RPBE//rev-vdW-DF2 predicts that Al(CH3)2Cl adsorbed on Al/Co-terminated CoAl(110) precovered with 1.9 (EtCp) per nm² (1.6 nm² surface supercell) (remark: the same calculation in rev-vdW-DF2 missed its lab check on clean surfaces; the program warned about an electronic state; it may split as it lands) has a surface binding energy of the adsorbate, Eb (negative if bound) of -0.23 eV. transition-state theory on PBEsol predicts that a single W adatom on Ru(0001) with Co in a quarter of its top layer (remark: not checked against measurements; the added element's arrangement is assumed) has a surface-diffusion hop rate per path, lowest-barrier direction, 25 °C of 1.6 s⁻¹, a surface-diffusion hop rate per path, lowest-barrier direction, 100 °C of 450 s⁻¹, a surface-diffusion hop rate per path, lowest-barrier direction, 250 °C of 280000 s⁻¹ and a surface-diffusion hop rate per path, lowest-barrier direction, 400 °C of 9.7e+06 s⁻¹. PBE0-D3(BJ)//ωB97X-D3(BJ) predicts that cleavage of the Ir(CO)–PF3 bond in gas-phase Ir(CO)(PF3) (remark: not checked against measurements) has a BDE(0 K) of 1.92 eV. PBE0-D3(BJ) on r²SCAN+rVV10 geometries predicts that one CO2 molecule in amorphous SiOCN network in which 11% of the atoms are hydrogen (simulation cell Si40O40N18C10H14) (at one cell's bottleneck, in a ring of 8 Si, 2 C, 1 N and 5 O atoms, centred 1.86 Å from the nearest atom of the undisturbed glass, closest contact C to H 2.35 Å) (remark: not checked against measurements; the glass is a bond-switching model; for the intact gas, which may also react with the glass) has a bottleneck energy of the easiest permeation path through the glass, relative to the permeant in vacuum of 1.08 eV and an energy barrier for diffusion along the easiest path through the glass (highest point minus lowest-energy site) of 1.65 eV. optB88-vdW//rev-vdW-DF2 predicts that WOF4* → WOF3* + F* on W(110) (remark: the same calculation in rev-vdW-DF2 missed its lab check) has a forward activation barrier from the adsorbed reactant of 0.14 eV and a transition-state energy relative to the gas-phase reactant of -2.76 eV. ωB97X-D3(BJ) gives the entrance-channel complex of the gas-phase Al(CH3)3 + SiH3NHSiH3 → Al(N(SiH3)2)(CH3)2 + CH4 reaction (singlet; second reactant: a molecular model of an imide bridge; surface modeled: silicon nitride) a length of the Al–C bond that is cleaved in the reaction of 1.98 Å, an Al-C Mayer bond order (bond broken by the reaction) of 1.05, a length of the H–N bond that is cleaved in the reaction of 1.02 Å, a H-N Mayer bond order (bond broken by the reaction) of 0.88, an aluminum–nitrogen distance for the bond that the reaction forms of 2.09 Å and a Mayer bond order for the aluminum–nitrogen bond established in the course of the reaction of 0.42. r²SCAN gives Na migration by the interstitial mechanism in TiN (Fm-3m) (remark: not checked against measurements) a barrier to long-range 3D migration of 0.75 eV and a solution energy at the highest saddle point, relative to bulk Na of 10.62 eV. HSE06 + transition-state theory with a kT/h prefactor gives O vacancy near the amorphous Al2O3/amorphous In3GaZn2O8 interface (1.4 Å into the amorphous Al2O3 from interface 2, total charge +1, reaction: H in the O vacancy → the vacancy + H on a nearby anion) (remark: one path at one site in one model; the products have a lower arrangement; not checked against measurements) a log10 kr (s⁻¹, ZPE-corrected, T = 125 °C) of 5.4 and a log10 kr (s⁻¹, ZPE-corrected, T = 400 °C) of 8.7. ωB97M-V//ωB97X-D3(BJ) gives gaseous BF3(py) (name: trifluoro(pyridine)boron) a C 2p character of the vertically ionized orbital of 97 % and a r.m.s. radius of the orbital that loses an electron on vertical ionisation of 1.7 Å. r²SCAN gives crystalline silicon (Fd-3m) with 3.9×10²⁰ cm⁻³ of carbon impurities occupying 0.781% of the lattice sites (periodic dopants in the neutral charge state, lattice vectors of the r2SCAN-relaxed undoped host, spin-orbit effects omitted) (remark: not checked against measurements) a number of free carriers per dopant atom in the host bands of 0.00. LDA gives ZrO2:Mg (Pca2₁, 3.12% cation-site substitution, 1.56% of O sites vacant for charge balance) (film orientation (111), -3% biaxial strain, Zr31MgO63 simulation cell, one quasi-random structure) (remark: not checked against measurements) an a of 5.139 Å, a b of 4.974 Å and a lattice parameter c of 4.995 Å. scalar-relativistic r²SCAN gives an isolated pair of neutral V and La atoms (lowest electronic state found, relative to the separate atoms) (remark: not checked against measurements; r2SCAN's free V atom has a configuration that isn't the lowest in CCSD(T); r2SCAN's free La atom has a configuration that isn't the lowest in CCSD(T)) a V(r = 1 Å) of 149.4 eV, a V(r = 1.1 Å) of 94.43 eV, a V(r = 1.2 Å) of 60.25 eV, a V(r = 1.3 Å) of 37.72 eV, a V(r = 1.4 Å) of 22.87 eV and a V(r = 1.5 Å) of 13.20 eV. HSE06 on r²SCAN geometries predicts that an H on metal at interstitial H (charge -1) in amorphous In-Ga-Zn oxide (In:Ga:Zn = 1:1:4) (remark: such values missed their lab check, which had only other elements; a learned potential made the glass; some sites include a lasting rearrangement of the glass; most sites probably have a lower form) has an absolute ²H quadrupole coupling constant C_Q, averaged over 16 sites of 0.062 MHz, a ²H nuclear quadrupole coupling constant C_Q (absolute value, minimum over 16 sites) of 0.033 MHz, an unsigned quadrupolar coupling C_Q of the ²H nucleus, greatest value among 16 sites of 0.084 MHz, a 1σ spread in the magnitude of C_Q(²H) across 16 sites of 0.015 MHz, a size of the quadrupole coupling C_Q of ²H (mean over the 3 sites where it's bonded to 1 In and 1 Zn) of 0.058 MHz and a size of the quadrupole coupling C_Q of ²H (mean over the 6 sites where it's bonded to 2 Zn) of 0.054 MHz. RPBE//r²SCAN+rVV10 gives the etch step (*Si)GeI3 + HCl(g) → *SiH + GeI3Cl(g) (HCl breaking the last Ge-Si back bond) on Si(111) whose top-layer Si atoms each carry one H (surface unit cell of 1.15 nm²) (remark: not checked against measurements) an E_ads before reaction (negative = bound) of 0.05 eV, a ΔEr from isolated reactants to desorbed products of -0.64 eV, an energy change from the separated reactants to the products as adsorbed, desorption not included of -0.50 eV and an energy of the desorbed gaseous product relative to its adsorbed state of -0.14 eV. PBEsol ΔSCF on r²SCAN+rVV10 geometries predicts that a surface Ti atom (bonded to 5 O, and to O of the adsorbate; 0.8 Å below the adsorbate-free surface's top heavy atom) beside reacted MoOCl4 (split into Cl3MoO (on O and Ti) and Cl (on Ti)) on bare anatase-phase TiO2 (101) substrate (surface coverage 0.86 nm⁻²) (remark: its lab check passed, but had no case like this; other products may be lower; less sure for a transition metal in a compound) has a Ti 2p3/2 core-level shift with respect to the substrate line of -0.14 eV. rev-vdW-DF2 predicts that 3-atom Au cluster supported on α-cristobalite SiO2(101) with a single-silanol density of 4.9 nm⁻² (lowest-energy structure found, unreacted with the surface) (remark: the same calculation in r2SCAN+rVV10 missed its lab check; may include a change of the surface itself) has an energy to remove one atom from the cluster as an isolated adatom of 0.99 eV.